Calculated properties

MgMnO<sub>3</sub> ilmenite by the RPA on the spins' coupling (on r²SCAN+U's orbitals) → RPA energy difference ΔE = E(AFM) − E(FM) -5 meV per magnetic atom
MnSe<sub>2</sub>O<sub>5</sub> in C2/c, no. 15 by the RPA on the spins' coupling (on r²SCAN+U's orbitals) (remark: too small to rank the orders) → RPA energy difference ΔE = E(AFM) − E(FM) -2 meV per magnetic atom
Na<sub>2</sub>CrF<sub>4</sub> in P2<sub>1</sub>/c, no. 14 by the RPA on the spins' coupling (on r²SCAN+U's orbitals) (remark: too small to rank the orders) → RPA energy difference ΔE = E(AFM) − E(FM) 0.0 meV per magnetic atom
vanadium trioxide in Ibca, no. 73 by the RPA on the spins' coupling (on r²SCAN+U's orbitals) → RPA energy difference ΔE = E(AFM) − E(FM) -11 meV per magnetic atom